DFT results

r2SCAN meta-GGA run on CeYAg4In2 in P4/mmm, tetragonal (remark: doubtful) finished: density of states within about 0.2 eV of the Fermi energy = 0.815 states/eV per atom, largest single-site spin moment (m_max) = 0.867 Bohr magnetons
DFT (PBEsol) run on ordered Si0.5Ge0.125Sn0.375 in P3m1, trigonal, +1.6% (0001) biaxial strain finished: density of states within about 0.2 eV of the Fermi energy = 0.039 states/eV per atom, E(ε) − E(0) = 5.739 meV/atom, mean biaxial stress (tension positive) = 2.256 GPa
TASK run on MnPd2Ag in P4/mmm, at 16 GPa finished: density of states within about 0.2 eV of the Fermi energy = 0.262 states/eV per atom, ⟨v_F⟩ = 8.257 10⁵ m/s, electron spin polarization in an energy window around E_F = 0.95 %, largest single-site spin moment (m_max) = 4.248 Bohr magnetons
DFT-LDA run on Ca3PdGa3Ge2 in P-62m, hexagonal, +3% (0001) biaxial strain finished: density of states within about 0.2 eV of the Fermi energy = 0.321 states/eV per atom
r²SCAN+rVV10 run on NbWMoS6 in P3m1 finished: density of states within about 0.2 eV of the Fermi energy = 0.291 states/eV per atom, G_Hill = 37.99 GPa, VRH Young's modulus = 93.57 GPa, C11 = 225.0 GPa, C12 = 65.79 GPa, C13 = 11.74 GPa
r2SCAN meta-GGA run on Cd2AuZn3 in R-3m, rhombohedral, +2% biaxial strain in (0001), no Poisson relaxation finished: density of states within about 0.2 eV of the Fermi energy = 0.245 states/eV per atom, mean biaxial stress (tension positive) = 3.307 GPa
BEEF-vdW run on LiYbAu2P2 in P-3m1, on the lattice of LiYbCu2P2 (remark: doubtful: differences from other cells or methods may come from unequal k-meshes, smearings or other settings) finished: density of states within about 0.2 eV of the Fermi energy = 0.076 states/eV per atom
DFT (PBEsol) run on Hg2WMoN4 in P-6m2, hexagonal finished: density of states within about 0.2 eV of the Fermi energy = 0.338 states/eV per atom
HSE06 hybrid DFT run on Zr3AlN in Cmcm, orthorhombic, +0.8% (010) biaxial strain finished: density of states within about 0.2 eV of the Fermi energy = 0.387 states/eV per atom, E(ε) − E(0) = 2.126 meV/atom, mean biaxial stress (tension positive) = 2.432 GPa
DFT (PBEsol) run on Y6FeBi2 in P-62m, hexagonal finished: density of states within about 0.2 eV of the Fermi energy = 1.021 states/eV per atom, electron spin polarization in an energy window around E_F = 13.53 %, largest single-site spin moment (m_max) = 1.278 Bohr magnetons, MCA energy (positive for easy-axis anisotropy) = -0.006 meV/atom, MCA energy density (+ easy axis, − easy plane) = -0.036 MJ/m³, m_L (most magnetic element) = 0.049 Bohr magnetons
DFT (PBEsol) run on Fe6GaGe in P4/mmm, tetragonal, +1.5% (001) biaxial strain finished: density of states within about 0.2 eV of the Fermi energy = 0.526 states/eV per atom, electron spin polarization in an energy window around E_F = -62.15 %, largest single-site spin moment (m_max) = 2.342 Bohr magnetons, MCA energy (positive for easy-axis anisotropy) = -0.007 meV/atom, MCA energy density (+ easy axis, − easy plane) = -0.095 MJ/m³, m_L (most magnetic element) = 0.057 Bohr magnetons
TPSS run on HfV2SiC4 in P3m1, trigonal, at a pressure of 8 GPa finished: density of states within about 0.2 eV of the Fermi energy = 0.625 states/eV per atom